First-principles data

formula & space group & functional & result & experiment \\
\hline
SrLa3Mn3CrO12 & R3 & r2SCAN+U and HSE06 & high-frequency dielectric constant 9.24; ionic dielectric constant 23.1; index of refraction (n) 3.04; birefringence δ 0.401; sub-bandgap reflectance 0.255; electronic polarizability α$_{e}$ 41.1 Å³ per formula unit & - \\
RbSO2F & P21/m & r²SCAN & high-frequency dielectric constant 2.20; ionic dielectric constant 2.75; index of refraction (n) 1.48; birefringence δ 0.074; sub-bandgap reflectance 0.038; electronic polarizability α$_{e}$ 6.55 Å³ per formula unit & - \\
NaErO$_{2}$ & R$\bar{3}$m & HSE06 & high-frequency dielectric constant 3.21; index of refraction (n) 1.79; birefringence δ 0.176; sub-bandgap reflectance 0.080; electronic polarizability α$_{e}$ 5.41 Å³ per formula unit & - \\
europium(II) tetraborate & Pmn2$_{1}$ & r2SCAN and HSE06 & high-frequency dielectric constant 3.16; ionic dielectric constant 6.42; index of refraction (n) 1.78; birefringence δ 0.002; sub-bandgap reflectance 0.078; electronic polarizability α$_{e}$ 10.1 Å³ per formula unit & - \\
YSc3O6 & Ia-3 & r²SCAN & high-frequency dielectric constant 4.15; ionic dielectric constant 12.9; index of refraction (n) 2.04; birefringence δ 0.000; sub-bandgap reflectance 0.117; electronic polarizability α$_{e}$ 15.4 Å³ per formula unit & - \\
Cu$_{2}$F$_{5}$ & C2/c & HSE06 & high-frequency dielectric constant 6.06; index of refraction (n) 2.46; birefringence δ 1.624; sub-bandgap reflectance 0.178; electronic polarizability α$_{e}$ 11.6 Å³ per formula unit & - \\
CaO2 & C2/c & HSE06 & high-frequency dielectric constant 2.97; index of refraction (n) 1.72; birefringence δ 0.165; sub-bandgap reflectance 0.071; electronic polarizability α$_{e}$ 3.59 Å³ per formula unit & CaO2 (tetragonal, I4/mmm): refractive index = 1.895 (at 589 nm) \\
MgAu(SeO3)2 & C2/m & HSE06 & high-frequency dielectric constant 3.72; index of refraction (n) 1.93; birefringence δ 0.437; sub-bandgap reflectance 0.101; electronic polarizability α$_{e}$ 16.9 Å³ per formula unit & - \\
NaCl-type barium monotelluride & - & r2SCAN and r2SCAN+rVV10 & high-frequency dielectric constant 5.37; ionic dielectric constant 5.72; index of refraction (n) 2.32; birefringence δ 0.000; sub-bandgap reflectance 0.158; electronic polarizability α$_{e}$ 12.2 Å³ per formula unit & electronic permittivity = 5.66 (rock-salt), refractive index = 2.44 (at 589 nm) \\
cubic spinel zinc orthogermanate & - & r²SCAN & high-frequency dielectric constant 4.12; ionic dielectric constant 7.73; index of refraction (n) 2.03; birefringence δ 0.000; sub-bandgap reflectance 0.116; electronic polarizability α$_{e}$ 8.79 Å³ per formula unit & Zn2GeO4 (hexagonal, R-3): refractive index = 1.769 (at 589 nm, in the basal plane) \\
CaSb$_{2}$F$_{12}$ & P$\bar{1}$ & HSE06 & high-frequency dielectric constant 2.01; index of refraction (n) 1.42; birefringence δ 0.004; sub-bandgap reflectance 0.030; electronic polarizability α$_{e}$ 12.8 Å³ per formula unit & - \\
CdBeTe$_{2}$ & Pmc2$_{1}$ & r2SCAN and r2SCAN+rVV10 & high-frequency dielectric constant 7.23; ionic dielectric constant 2.39; index of refraction (n) 2.69; birefringence δ 0.071; sub-bandgap reflectance 0.210; electronic polarizability α$_{e}$ 18.0 Å³ per formula unit & - \\